Computed values

Na2FeNS (I212121) was studied in DFT-r2SCAN, where its largest atomic moment equals 3.06 μB, its magnetisation equals 0.00 T and its lead of parallel spins over the best other order equals -656 meV per magnetic atom.
Fe2GaMoO6 (R3) was studied in DFT-HSE06, where its largest atomic moment equals 3.94 μB, its magnetisation equals 0.79 T and its lead of parallel spins over the best other order equals 62 meV per magnetic atom.
Within DFT-r2SCAN, ReMn3N4 (No. 63) is found to have a density of 8.31 g/cm³, an energy above competing phases of 28 meV/atom, a cohesive energy of 4.98 eV/atom and a states at Fermi level of 0.22 per eV per atom.
Within DFT-r2SCAN, Fe2CuS3 (No. 44) is found to have a magnetic moment of 0.0 μB per atom.